Calculated properties

Si(110) covered with hydrogen except at the reacting site, band of the Si-H stretch of SiH bonded to three Si (2 modes per cell) beside the reacting site before the step BH3(g) → BH2* + H* (at two bonded surface atoms (bare Si and bare Si)), supercell cross-section 1.3 nm²; rev-vdW-DF2 (remark: not checked against measurements); IIR per cell (E ⊥ surface): 20 km/mol
(101) surface of α-cristobalite SiO2 with 4.9 Q³ silanols/nm², band of the bend of NH bonded to Hf and N (the lower in wavenumber of 2 such; one mode per cell) at the reacting site after the step O-HfCl3* + Me2NNH2 → O-HfCl2(NHNMe2)* + HCl (earlier: HfCl4 binds at O-H and loses Cl as HCl), supercell cross-section 1.6 nm²; rev-vdW-DF2 (remark: not checked against measurements; the product may have lower forms; less sure, as it couples to atoms that were held); IIR per cell (E ⊥ surface): 30 km/mol
bare Ru(0001), band of the symmetric Ru-N stretch of NH2 bonded to two Ru (one mode per cell) at the reacting site before the step NH2* → NH* + H* (earlier: NH2 is adsorbed alone), 1.0 nm² cell; PBEsol (remark: not checked against measurements); IIR per cell (E ⊥ surface): 0.2 km/mol
hydroxylated (0001) surface of α-Al2O3 at a bridging OH coverage of 15.3 nm⁻², band of the bend of OH bonded to two Al (mixed with the Si-O stretch of O bonded to two Al and Si; the higher in wavenumber of 2 such; 7 modes per cell) at the reacting site before the step O-SiMe3* + ZnEt2 → O-ZnEt* + SiMe3Et (earlier: SiMe3(NMe2) binds at O-H and loses NMe2 as HNMe2), supercell cross-section 1.4 nm²; PBEsol (remark: not checked against measurements); IIR per cell (E ⊥ surface): 260 km/mol
monoclinic HfO2(001) surface after amination, with 3.8 bridging NH2 per nm² and 3.8 bridging OH per nm², band of the Hf-N stretch of NH bonded to two Hf and Mo (mixed with the antisymmetric Hf-O stretch of OH bonded to two Hf; bend of OH bonded to two Hf and Mo; one mode per cell) at the reacting site after the step N-H* + MoO2Cl2 → N-MoO2Cl* + HCl, supercell cross-section 1.1 nm²; rev-vdW-DF2 (remark: not checked against measurements; the product may have lower forms; less sure, as it couples to atoms that were held); IIR per cell (E ⊥ surface): 5.7 km/mol
amorphous InGaZnO4 slab bearing 6.9 OH per square nanometer of surface, band of the umbrella of CH3 bonded to C (3 modes per cell) at the reacting site before the step O-SiH2(NHtBu)* + H2O → O-SiH2(OH)* + tBuNH2 (earlier: SiH2(NHtBu)2 binds at O-H and loses NHtBu as tBuNH2), supercell cross-section 1.2 nm²; PBEsol (remark: not checked against measurements; one small patch, and a learned potential made the glass; rough, from few k-points); infrared intensity per cell, sum of the two in-plane polarizations: 70 km/mol
Mo(110)-(2×1)-O surface, 0.5 ML O in threefold hollows, band of the symmetric Mo-N stretch of N bonded to two C and two Mo (mixed with the torsion of CH3 bonded to N; motion of the slab's own bonds; one mode per cell) at the reacting site after the step SiMe3(NMe2) → SiMe3* + NMe2*, supercell cross-section 1.1 nm²; rev-vdW-DF2 (remark: not checked against measurements; the product may have lower forms; less sure, as it couples to atoms that were held); IIR per cell (E ⊥ surface): 1.3 km/mol
uncovered (111) face of iridium, band of the rock of CH3 bonded to Al and Ir (the higher in wavenumber of 2 such; one mode per cell) at the reacting site before the step Cl* + AlMe2* → AlMe2Cl (earlier: AlMe2Cl monomer dissociates at its bond to Cl), supercell cross-section 1.0 nm²; rev-vdW-DF2 (remark: not checked against measurements); IIR per cell (E ⊥ surface): 0.1 km/mol
Ge(100)-(2×1), with one OH and one H on each dimer, and every OH on the same side of the row, band of the rock of CH2 bonded to C and N (mixed with the rock of CH3 bonded to C; the lower in wavenumber of 2 such; 2 modes per cell) at the reacting site after the step O-H* + Hf(NEtMe)4 → O-Hf(NEtMe)3* + HNEtMe, 1.3 nm² cell; PBEsol (remark: not checked against measurements; the product may have lower forms); IIR per cell (E ⊥ surface): 2.1 km/mol
β-Si3N4(0001) with 6.0 NH2 and 6.0 NH per nm², band of the C-C stretch of CH3 bonded to C (mixed with the antisymmetric Si-N stretch of NH bonded to two Si; the higher in wavenumber of 2 such; one mode per cell) at the reacting site after the step Ru(dmbd)(CO)3 → Ru(dmbd)(CO)2* + CO (dmbd = 2,3-dimethylbutadiene), 1.5 nm² cell; rev-vdW-DF2 (remark: not checked against measurements; the product may have lower forms); IIR per cell (E ⊥ surface): 1.7 km/mol